Calculated properties

We ran r2SCAN with HSE06's shift on non-crystalline B2O3-K2O-SiO2 (molar ratio 56.9:15.5:27.6) (remark: a learned potential made the glass) and found that its calculated Tauc gap is 7.19 eV and its refractive index at 633 nm is 1.496.

We ran r2SCAN+rVV10 on non-crystalline Si0.7Zr0.16Mg0.14O0.43N0.95 (remark: a learned potential made the glass) and found that its density is 3.328 g/cm³, its Young's modulus is 157 GPa, its mean coordination of the cations is 4.33, its mean bond length is 1.859 Å and its formation energy is -1.72 eV/atom.